DFT results

K2CuP (Cmcm), Ni substituting for Cu, 1 in 8
functional: r²SCAN+rVV10
substitution energy: 0.50 eV

tetragonal VPt7Ge2 (I4/mmm, tetragonal), tungsten incorporated on the vanadium sublattice (W_{V}), 1 in 5
functional: SevenNet-l3i5 (machine-learned potential)
substitution energy: 1.34 eV

D022 vanadium trialuminide (I4/mmm, tetragonal), rhodium incorporated on the aluminum sublattice (Rh_{Al}) (site 2 of 2), 1 in 27
functional: DFT-HSE06
substitution energy: -0.16 eV

B1 niobium carbide, magnesium incorporated on the niobium sublattice (Mg_{Nb}), 1 in 16
functional: DFT-HSE06
remark: doubtful
substitution energy: 2.40 eV

monoclinic Y4PSe2S (P2/m, monoclinic), bromine incorporated on the sulfur sublattice (Br_{S}), 1 in 4
functional: r²SCAN+SOC
remark: doubtful: it includes the strain energy of another functional's geometry
substitution energy: 2.41 eV

tetragonal SrAcFeO4 (I4mm, tetragonal), cobalt incorporated on the iron sublattice (Co_{Fe}), 1 in 5
functional: DFT-PBEsol
substitution energy: 0.62 eV

tetragonal TiNbCo5Al (P4/mmm, tetragonal), vanadium incorporated on the titanium sublattice, 1 in 4
functional: r²SCAN+rVV10
substitution energy: 0.81 eV

tetragonal TiPd2 (I4/mmm, tetragonal), gallium incorporated on the palladium sublattice (Ga_{Pd}), 1 in 18
functional: SevenNet-0 (machine-learned potential)
substitution energy: 0.01 eV